Formula; Symmetry; Theory; Remark; Formation energy [eV/atom]; experimental value
LiBeP; R-3m; r2SCAN+D3(BJ); -; -0.63; -
hexagonal PtZrGe; P63mc; PET-OMat-S (machine-learned potential); -; -0.95; -
orthorhombic In2Al3As5; Imm2; DFT-HSE06; -; -0.51; -
tetragonal Cd2Sr2SiGe; P4mm; DFT-HSE06; doubtful: it includes the strain energy of another functional's geometry; -0.41; -
rhombohedral VW3C2N2; R-3m; SCAN; doubtful: it includes the strain energy of another functional's geometry; -0.01; -
ZrSn6; Fm-3m; MS-PBEl; -; -0.12; -
Nb3Mo; Cmcm; MACE-MPA-0 (machine-learned potential); -; -0.05; -
monoclinic Zn3HgSe2Te2; Cm; DFT-PBEsol; -; -0.41; -
rhombohedral Li2CsSb; R-3m; DFT-r2SCAN; -; -0.71; -
rhombohedral Na2CsAs; R-3m; DFT-PBEsol; -; -0.34; -
tetragonal Li6S2Se; I4/mmm; DFT-r2SCAN; -; -1.49; -
trigonal Al3BAs3Sb; P3m1; MACE-MPA-0 (machine-learned potential); -; -0.08; -
CdO; R3m; DFT-PBEsol; -; -1.02; CdO (fcc, Fm-3m): formation enthalpy -258.2 kJ/mol (298 K)
tetragonal Mo5Y; P4/mmm; DFT-HSE06; -; 0.23; -
triclinic LuYBa2O5; P1; SCAN+rVV10; doubtful: it includes the strain energy of another functional's geometry; -3.47; -
rhombohedral TaLi3S3Te; R3m; DFT-HSE06; doubtful: it includes the strain energy of another functional's geometry; -1.18; -